Simulation summary

According to PET-MAD-S 1.6 (machine-learned potential), CuTiHf [P4/nmm, #129] has a bulk modulus B0 of 113 GPa. According to GGA-PBEsol, Co5Ru2 [R-3m, #166] has a bulk modulus B0 of 255 GPa. According to SevenNet-0 (machine-learned potential), LaPrAg2O5 [Cm] has a bulk modulus B0 of 79 GPa. According to SevenNet-0 (machine-learned potential), In2CuMn [P4/mmm, #123] has a bulk modulus B0 of 72 GPa. At the GGA-PBEsol level, Mg6PtGa2 [P-62m] shows a bulk modulus B0 of 53 GPa. At the PET-OMat-S (machine-learned potential) level, Fe2Pd3Au [P4/mmm] shows a bulk modulus B0 of 149 GPa. According to PET-OMat-S (machine-learned potential), HgMg3TeSe3 [R3m, #160] has a bulk modulus B0 of 41 GPa. According to SevenNet-0 (machine-learned potential), Ag2Ca3F8 [P2/m, #10] has a bulk modulus B0 of 37 GPa. According to SevenNet-l3i5 (machine-learned potential), Y2S2Se [Immm, #71] has a bulk modulus B0 of 49 GPa. At the GGA-PBEsol level, NiCu3Co [Cm, #8] shows a bulk modulus B0 of 190 GPa. At the GGA-PBEsol level, Cu4Ca3Si2 [C2/m, #12] shows a bulk modulus B0 of 59 GPa. According to GGA-PBEsol, Pd5Sc4Y [P4/mmm, #123] has a bulk modulus B0 of 118 GPa. According to MACE-MPA-0 (machine-learned potential), In4PtMg [I4/mcm, #140] has a bulk modulus B0 of 59 GPa. At the GGA-PBEsol level, GaZnAg3Mg [P21/m, #11] shows a bulk modulus B0 of 89 GPa. According to r²SCAN, VMoNi8 [P4/m] has a bulk modulus B0 of 243 GPa. According to MACE-MPA-0 (machine-learned potential), Al2Ru3Cr [Cmmm, #65] has a bulk modulus B0 of 234 GPa.